Calculated properties

formula	symmetry	theory	result
LiScIn2Br6	P21/c	r2SCAN+rVV10	mean Bader charge (Li) 0.91 e; mean Bader charge (Sc) 1.92 e; mean Bader charge (In) 0.77 e; mean Bader charge (Br) -0.73 e
CoInSn3 intermetallic	C2/m	r²SCAN	mean Bader charge (Co) -0.59 e; mean Bader charge (In) 0.26 e; mean Bader charge (Sn) 0.11 e
GaIBr	P1	r2SCAN+rVV10	mean Bader charge (Ga) 0.87 e; mean Bader charge (I) -0.36 e; mean Bader charge (Br) -0.51 e
Ca5YAg6	Cmmm	r²SCAN	mean Bader charge (Ca) 1.33 e; mean Bader charge (Y) 1.57 e; mean Bader charge (Ag) -1.37 e
magnesium germanide (Mg9Ge5)	R-3	r²SCAN	mean Bader charge (Mg) 1.54 e; mean Bader charge (Ge) -2.77 e
Rb3P2Br9	P-3m1	r2SCAN+rVV10	mean Bader charge (Rb) 0.87 e; mean Bader charge (P) 0.86 e; mean Bader charge (Br) -0.48 e
SrNiGa6	P4/mmm	r²SCAN	mean Bader charge (Sr) 1.33 e; mean Bader charge (Ni) -0.57 e; mean Bader charge (Ga) -0.13 e
Mg4GaSn2 intermetallic	I4/mmm	r²SCAN	mean Bader charge (Mg) 1.49 e; mean Bader charge (Ga) -1.58 e; mean Bader charge (Sn) -2.18 e
radium strontium selenide (RaSr4Se5)	C2/m	r2SCAN+rVV10	mean Bader charge (Ra) 1.44 e; mean Bader charge (Sr) 1.51 e; mean Bader charge (Se) -1.50 e
RaFeTeO6	P312	r2SCAN+U	mean Bader charge (Ra) 1.75 e; mean Bader charge (Fe) 1.97 e; mean Bader charge (Te) 3.40 e; mean Bader charge (O) -1.19 e
TlVAsI6	P312	r2SCAN+U+rVV10	mean Bader charge (Tl) 0.61 e; mean Bader charge (V) 1.23 e; mean Bader charge (As) 0.66 e; mean Bader charge (I) -0.42 e
MgMnFeO4	P4122	r2SCAN+U	mean Bader charge (Mg) 1.75 e; mean Bader charge (Mn) 1.84 e; mean Bader charge (Fe) 1.82 e; mean Bader charge (O) -1.35 e
Sc2PtZn3 intermetallic	Fmmm	r²SCAN	mean Bader charge (Sc) 1.58 e; mean Bader charge (Pt) -1.77 e; mean Bader charge (Zn) -0.46 e
murdochite-type Ni6MnO8	-	r2SCAN+U	mean Bader charge (Ni) 1.31 e; mean Bader charge (Mn) 1.97 e; mean Bader charge (O) -1.23 e
Th4PdPt3	Pmm2	r²SCAN	mean Bader charge (Th) 1.75 e; mean Bader charge (Pd) -1.49 e; mean Bader charge (Pt) -1.84 e
Ag3Mn(IO3)6	P-1	r²SCAN	mean Bader charge (Ag) 0.77 e; mean Bader charge (Mn) 1.90 e; mean Bader charge (I) 2.69 e; mean Bader charge (O) -1.13 e